compound & symmetry & functional & density [g/cm^3] & energy relative to the most stable decomposition products [meV per atom] & cohesive energy per atom [eV atom⁻¹] & DOS at EF [per eV per atom] \\
\hline
KNaTaWO₆ & R3m & r2SCAN & 7.14 & 17 & 6.09 & 0.15 \\
Y₆Ni₂Rh & Immm & r2SCAN & 5.82 & 37 & 4.75 & 0.79 \\